According to DFT-r2SCAN, MnPdSb6 (#12) has a calculated band gap of 0.00 eV.
At the r²SCAN+rVV10 level, CAsON2S2F5 (P21/c) shows a density of 2.91 g/cm³, an energy above competing phases of 161 meV/atom and a cohesive energy of 4.03 eV/atom.
According to DFT-HSE06, Ag2CdSiSe3S (#1) has a calculated band gap of 1.89 eV.
At the diffusion Monte Carlo on cohesion (with LDA's fixed nodes, against r²SCAN) level, TeO3 (R-3c) shows a correction by diffusion Monte Carlo to the cohesive energy of -0.39 eV per atom.